{"formula": "hafnium nitride (HfN)", "sg": "Fm-3m, no. 225", "case": "isolated [110] nanowire with a diameter of 0.43 nm, made, 4 atoms/cell, cell formula Hf2N2", "xc": "r²SCAN", "remark": "this method missed its lab check on elements' work functions; magnetic here, unlike the bulk, perhaps spuriously; counted from a Fermi level inside its gap", "work function [eV]": 3.87}
{"formula": "AlN (10-10) surface, bare before adsorption, with 13.0 × 10¹⁴ Cl atoms/cm² adsorbed", "case": "0.93 nm² supercell", "xc": "r2SCAN+rVV10", "remark": "a rebuilt layer, which a real surface needn't reach", "valence band maximum of the slab's upper half relative to vacuum [eV]": -7.68, "vacuum-referenced CBM projected on the upper half of the slab [eV]": -5.10}
{"formula": "amorphous In-Ga-Zn-O (In:Ga:Zn = 2:1:2)", "case": "O atom (bonded to 3 In and 1 Zn; 3.03 Å from the defect) at interstitial H (charge -1; as a hydroxyl; nearest metals Zn at 2.6 Å, Zn at 2.7 Å, In at 2.7 Å, Ga at 3.0 Å and Zn at 3.2 Å)", "xc": "r²SCAN", "remark": "such values missed their lab check; a learned potential made the glass; it may ionize in a larger cell; metals trap two of the electrons, and in HSE06 such forms are almost never as stable as charge +1; includes a lasting rearrangement of the glass", "¹⁷O quadrupolar coupling constant C_Q [MHz]": 4.37, "electric-field-gradient (EFG) asymmetry η": 0.60}
{"formula": "adsorbate-free Al(111)", "case": "Si atom (bonded to 4 O) of intact adsorbed Si(OEt)4, adsorbate coverage of 0.91 per nm²", "xc": "RPBE ΔSCF on r2SCAN+rVV10 geometries", "remark": "not checked against measurements; the hole is probably overscreened in this small cell", "core-level Si 2p3/2 binding-energy shift (relative to Si bonded to 4 O in gaseous Si(OEt)4, after adding the adsorbate-free surface's work function) [eV]": 0.25}
{"formula": "H interstitial in amorphous Sn-Zn-O (Sn:Zn = 1:2)", "case": "sample-averaged", "xc": "HISS + transition-state theory with r2SCAN prefactors", "remark": "a learned potential made the glass; the activation energy is too high, to judge by measurements on In-Ga-Zn oxides", "activation energy of the defect's diffusivity at charge +1, 100 to 400 °C [eV]": 1.26}
{"formula": "C1 Si1", "sg": "P6_3mc, no. 186", "case": "C-site Si at the C-core 90° partial (Shockley type, basal plane), 4H polytype, Burgers vector 1/3⟨1-100⟩, line along ⟨11-20⟩, glide plane (0001), core structure: glide set, with the double-period reconstruction, one defect per 12.3 Å of line", "xc": "dielectric-dependent r2SCAN hybrid on r2SCAN geometries", "remark": "the same calculation in r2SCAN missed its lab check in Si", "binding energy to the dislocation in charge state 0 (positive = attractive) [eV]": 3.12}
{"formula": "O vacancy in the interfacial region of orthorhombic HfO2(100) on amorphous SiO2", "case": "4.5 Å deep on the o-HfO2 side of interface 1, site bound to 3 Hf", "xc": "HSE", "remark": "one site in one model; a nearby site is lower; a lower state of another sort isn't counted; this method missed its lab check; includes rebonding", "vertical +2→+1 CTL above the VBM of o-HfO2 [eV]": 5.43, "Franck-Condon relaxation energy in charge state +1 after the vertical transition from +2 [eV]": 1.49, "vertical +1→+2 CTL above the VBM of o-HfO2 [eV]": 2.52, "Franck-Condon relaxation energy in charge state +2 after the vertical transition from +1 [eV]": 1.42, "configuration coordinate displacement ΔQ for the +2/+1 transition [amu^½ Å]": 11.3}
{"formula": "bare β-Ga2O3(010)", "case": "ordered monolayer of the alcohol C4H10O (R-OH → RO* + H*, R = butyl, H* on a surface anion), 2.91 molecules per nm², 2 per cell", "xc": "BEEF-vdW on rev-vdW-DF2 geometries", "remark": "this kind of calculation missed its lab check; such changes were mostly too negative", "work function change upon coating (vacuum level shift, no band bending) [eV]": -1.38}
{"formula": "monoclinic ZrO2", "sg": "P2_1/c, no. 14", "case": "Cu incorporated on the Zr sublattice (Cu_Zr), M_tot = 0 μ_B at q = -1, M_tot = 1 μ_B at q = -2", "xc": "HSE", "remark": "the spin is unsure; such energies were too low in their lab check", "vertical photoluminescence energy for electron capture at charge -1 [eV]": 2.73, "vertical photoionization energy for electron emission from charge state -2 [eV]": 4.97}
{"formula": "TiC", "sg": "Fm-3m", "case": "Cl trapped at a vacancy of C, Cl next to 6 Ti and 12 C", "xc": "r²SCAN", "nearest Cl–Ti separation [Å]": 2.36, "nearest Cl–C separation [Å]": 3.07, "distance from Cl to the nearest ideal C lattice site (vacant) [Å]": 0.00}
{"formula": "As1 B1", "sg": "F-43m, no. 216", "case": "Au substituting for B at the As core of a 30° Shockley partial, Burgers vector 1/6⟨112⟩, line along ⟨110⟩, glide plane (111), core structure: glide set, with its core atoms paired along the line, one defect per 13.5 Å of line", "xc": "r²SCAN", "remark": "this method missed its lab check in Si", "dislocation binding energy for a Fermi level 0.11 eV above the valence band maximum, positive if attractive [eV]": 2.14, "dislocation binding energy for a Fermi level 0.7 eV above the valence band maximum, positive if attractive [eV]": 2.04}
{"formula": "clean Si(001)-2×1", "case": "reaction SiH2Br2(g) → SiH2Br* + Br* (dissociative adsorption; the two halves go to the two atoms of one dimer) at whichever two nearby dimer atoms give the lowest path (bare Si and bare Si), 2.36 nm² cell", "xc": "RPBE//r2SCAN+rVV10", "remark": "not checked against measurements", "E_ads before reaction (negative = bound) [eV]": 0.19}
{"formula": "adsorbate-free Rh(111)", "case": "band of the antisymmetric C-H stretch of CH3 bonded to N (2 modes per cell) at the reacting site after the step SiMe3(NMe2) → SiMe3* + NMe2*, 1.0 nm² surface cell", "xc": "rev-vdW-DF2", "remark": "the product may have lower forms", "d_avg of the bonds involved in the stretching mode [Å]": 1.106}
{"formula": "the gas-phase protolysis MnCp2 + CH3CH2OH → Mn(CH3CH2O)Cp + CpH", "xc": "ωB97X-D3(BJ)", "remark": "a ground state's spin is unsure", "reacting Mn-C bond length in reactant 1 [Å]": 2.39, "Mayer bond order in reactant 1 of the Mn–C bond involved in the reaction": 1.41, "Hirshfeld stockholder charge of the first reactant's manganese atom [e]": 0.37}
{"formula": "reactant complex (RC) of the oxidative addition Mo(CH2CHCHCH2)2(g) + Si2H6(g) → Mo(CH2CHCHCH2)2(SiH3)2(g)", "case": "2S+1 = 3", "xc": "ωB97X-D3(BJ)", "length of the Si-Si bond cleaved in the reaction [Å]": 2.34, "Mayer bond order of the Si-Si bond cleaved in the reaction": 0.91, "bond distance d_Mo–Si of the shorter bond created by the reaction [Å]": 2.55, "molybdenum–silicon Mayer bond order for the shorter bond formed during the reaction": 0.61, "molybdenum–silicon distance of the longer bond formed during the reaction [Å]": 3.83, "Mayer bond order (MBO) of the longer Mo–Si bond made in the reaction": 0.03}
{"formula": "V_Ga near the interface of Si3N4 on polar Al0.25Ga0.75N surfaces", "case": "depth 3.2 Å in Al0.25Ga0.75N from interface 1 between metal-polar (0001) Al0.25Ga0.75N and Si3N4", "xc": "HISS", "remark": "one site in one model; a metastable level in HSE06; a broken-symmetry spin state; the same calculation in HSE06 missed its lab check", "Et − Ev (+1/0), Al0.25Ga0.75N [eV]": 1.48}